Calculated properties

At the HSE level, substitutional Mn on the Mg site in MgAl₂O₄ spinel (with the pure elements as reservoirs) (remark: a hybrid suits this metal reservoir poorly; not checked against measurements) shows a formation energy (EF = Eg/2) of 1.36 eV, a most stable charge state with the Fermi level at midgap of 0.00 e, an E_f(q = +3, EF = E_VBM) of -1.99 eV, an E_f(q = +2, EF = E_VBM) of -1.60 eV, an E_f(q = +1, EF = E_VBM) of -0.68 eV and an E_f(q = 0, EF = E_VBM) of 1.36 eV. According to r2SCAN+rVV10 with HSE06 band edges, an interstitial Li atom in galena (PbS) (with the pure elements as reservoirs) (remark: a lower state may be missing; not checked against measurements) has a formation energy (EF = Eg/2) of -0.83 eV and a most stable charge state with the Fermi level at midgap of 1 e. At the r2SCAN+rVV10 with HSE06 band edges level, substitutional Zn on the Al site in Al₂SbAs in P4̄m2 (an ordered alloy, with the pure elements as reservoirs) (remark: not checked against measurements) shows a formation energy (EF = Eg/2) of 0.70 eV and a most stable charge state with the Fermi level at midgap of -1 e. According to r2SCAN+rVV10 with HSE06 band edges, substitutional Li on the Bi site in rhombohedral Bi₂Te₃ (with the pure elements as reservoirs) (remark: not checked against measurements) has a formation energy (EF = Eg/2) of -0.75 eV and a most stable charge state with the Fermi level at midgap of -2 e. At the rev-vdW-DF2 with HSE06 band edges level, substitutional Li on the Sc site in cubic Sc₂O₃ (on the 8a site with 6 O neighbours at a mean 2.12 Å, with the pure elements as reservoirs) (remark: not checked against measurements) shows a formation energy (EF = Eg/2) of 5.10 eV and a most stable charge state with the Fermi level at midgap of -2 e. According to r2SCAN with HSE06 band edges, substitutional vanadium on the Si site in HfSiO₄ in I4₁/amd (with the pure elements as reservoirs) (remark: not checked against measurements) has a formation energy (EF = Eg/2) of 2.28 eV and a most stable charge state with the Fermi level at midgap of 0.00 e. According to HSE, Ca on Cd's site in zinc-blende CdTe in F-43m (with the pure elements as reservoirs) (remark: not checked against measurements) has a formation energy (EF = Eg/2) of -1.66 eV, a most stable charge state with the Fermi level at midgap of 0.00 e and an E_f(q = 0, EF = E_VBM) of -1.66 eV. At the HSE level, interstitial Al in α-MoO3 in Pnma (with the pure elements as reservoirs) (remark: a lower state may be missing; not checked against measurements) shows a formation energy (EF = Eg/2) of -6.45 eV, a most stable charge state with the Fermi level at midgap of 3 e, an E_f(q = +3, EF = E_VBM) of -11.73 eV, an E_f(q = +2, EF = E_VBM) of -9.54 eV, an E_f(q = +1, EF = E_VBM) of -7.08 eV and an E_f(q = 0, EF = E_VBM) of -4.42 eV. According to rev-vdW-DF2 with HSE06 band edges, substitutional Sb on the Zn site in sphalerite (ZnS) (with the pure elements as reservoirs) (remark: not checked against measurements) has a formation energy (EF = Eg/2) of 3.07 eV and a most stable charge state with the Fermi level at midgap of 1 e. According to rev-vdW-DF2 with HSE06 band edges, La on Dy's site in Dy2O3 in Ia-3 (on the 8a site with 6 O neighbours at a mean 2.28 Å, with the pure elements as reservoirs) (remark: the guest's 4f shell is frozen; not checked against measurements) has a formation energy (EF = Eg/2) of 0.42 eV. According to rev-vdW-DF2 with HSE06 band edges, interstitial K in ZnTe in F-43m (with the pure elements as reservoirs) (remark: a lower state may be missing; not checked against measurements) has a formation energy (EF = Eg/2) of 0.88 eV and a most stable charge state with the Fermi level at midgap of 1 e. According to rev-vdW-DF2 with HSE06 band edges, substitutional Ir on the Sr site in ferroelectric SrBi₂Ta₂O₉ (with the pure elements as reservoirs) (remark: not checked against measurements) has a formation energy (EF = Eg/2) of 8.57 eV and a most stable charge state with the Fermi level at midgap of 1 e.